First-principles data

Q: What does PBE0-D3(BJ)//ωB97X-D3(BJ) give for the gas-phase ligand exchange Ti(N(CH3)2)3Cp + AlH3 → TiH(N(CH3)2)3 + AlH2Cp (remark: not checked against measurements)?
A: The ΔHTS (298 K, singlet, step 1 of 2, vs. separated reactants) is -1.5 kJ mol⁻¹.